DFT results

Within r²SCAN on HSE06 geometries, Cl on O's site next to interstitial H in monoclinic ZrO2 (P21/c) (charge +1, spin 1/2, on the O site with 3 Zr at a mean 2.09 Å, about C1 symmetry, nucleus: Cl with 3 Zr at 2.44 to 2.64 Å and 4 O at 2.65 to 2.81 Å, part of the defect, 2.44 Å from the atom with the most spin) (remark: this charge is never the stable one) is found to have an eQV_zz/h for ³⁵Cl of 10.3 MHz and a net spin within the atom's Voronoi cell of 0.019 electrons.